[r2SCAN] tetragonal IrTi (space group P4/mmm, #123): zz component of the Ir electric-field-gradient tensor in its principal axis system = 8.14 ×10²¹ V/m², EFG asymmetry (Ir) = 0.00
[r2SCAN] orthorhombic IrRhCo₄ (space group Immm, #71): zz component of the Ir electric-field-gradient tensor in its principal axis system = -4.21 ×10²¹ V/m², EFG asymmetry (Ir) = 0.09, Ir quadrupolar coupling constant CQ (absolute value) = 83.0 MHz, highest NQR transition frequency for Ir = 41.6 MHz
[HSE06] α-quartz SiO2 (space group P3221), N on O's site next to a vacancy of O (remark: N_O–v_O(+2) is lower with its parts further apart; a lower state of N_O–v_O(+2) may be missing; N_O–v_O(+2) may not be converged): binding energy Eb (positive means attraction) for N_{O}⁰ + V_{O}²⁺ ⇌ (N_{O}-V_{O})²⁺ = 0.26 eV
[r2SCAN+rVV10 shifted to the HSE06 gap] monoclinic Ag₂NaGeF₈ (space group P2/m, #10): ideal solar cell efficiency for a 0.5 μm thick absorber with direct absorption only = 15.8 %
[r2SCAN] tetragonal AgPdIrLa₂ (space group P4/nmm, #129), 193Ir Mössbauer resonance: Ir quadrupole splitting = 1.46 mm/s, zz component of the Ir electric-field-gradient tensor in its principal axis system = 9.49 ×10²¹ V/m², EFG asymmetry (Ir) = 0.00
[r2SCAN] tetragonal IrNb₂Si₂ (space group P4/mbm, #127), 193Ir Mössbauer resonance: Ir quadrupole splitting = 0.00 mm/s, zz component of the Ir electric-field-gradient tensor in its principal axis system = -0.023 ×10²¹ V/m², EFG asymmetry (Ir) = 0.00
[r2SCAN+rVV10 with HSE06 band edges] CoAl₂O₄(111) [Fd-3m]/GeO₂(10-10) [P3₁21] heterojunction: valence band lineup (film measured from the substrate) = 2.26 eV, conduction band lineup (film measured from the substrate) = 1.92 eV
[r2SCAN+SOC] orthorhombic FePSe (space group Pmn2₁, #31): orbital moment per Fe atom (M ∥ c) = 0.022 μB, orbital moment per Se atom (M ∥ c) = 0.003 μB, orbital moment per Fe atom (M ∥ a) = 0.018 μB, orbital moment per Se atom (M ∥ a) = 0.001 μB
[HSE06] orthorhombic CuErPbSe₃ (space group Pnma, #62) (remark: 4f levels left out): theoretical Eg (with SOC) = 1.60 eV, theoretical Eg^dir (with SOC) = 1.86 eV
[r2SCAN] orthorhombic AuNb₄ (space group Fmmm, #69): zz component of the Au electric-field-gradient tensor in its principal axis system = -16.3 ×10²¹ V/m², EFG asymmetry (Au) = 0.84, Au quadrupolar coupling constant CQ (absolute value) = 215 MHz, highest NQR transition frequency for Au = 120 MHz
[r2SCAN+SOC] tetragonal Ga₄NiCo₂ (space group I4/mmm, #139): orbital moment per Co atom (M ∥ c) = 0.039 μB
[r2SCAN] orthorhombic Sn₄Au₄Sc₃ (space group Immm, #71), 197Au Mössbauer resonance: Au quadrupole splitting = -0.82 mm/s, zz component of the Au electric-field-gradient tensor in its principal axis system = -7.72 ×10²¹ V/m², EFG asymmetry (Au) = 0.06
[r2SCAN] monoclinic Ga₈Zn₂Pt (space group C2/m, #12): zz component of the Pt electric-field-gradient tensor in its principal axis system = -4.41 ×10²¹ V/m², EFG asymmetry (Pt) = 0.13
[r2SCAN+SOC] rhombohedral Ag₆SrF₈ (space group R-3, #148) (remark: The undoped crystal's own electrons and holes change the coefficient by 10 μV/K or more up to 10¹⁸ per cm³ at 600 K and up to 10¹⁹ at 900 K, and the second set's often at heavier doping and lower temperature too. Those values, of which some even have their sign reversed, hang on the gap, and on giving electrons and holes the same relaxation time. r2SCAN usually makes a gap too narrow. HSE06 gives these bands a gap of 2.39 eV; The holes are so heavy that they may hop rather than move in bands, which the calculation assumes): ni(600 K) = 8.1e+15 cm^-3
[r2SCAN with HSE06 band edges] rhombohedral ordered Mg₀.₅Cd₀.₅O (space group R-3m, #166), O vacancy (remark: further charges may be stable): (+/0) donor level below the conduction band = 0.58 eV
[r2SCAN] tetragonal CoFeCaAs₂ (space group I-4m2, #119): Neel temperature = 433 K, TMF = 720 K, Curie–Weiss temperature = -762 K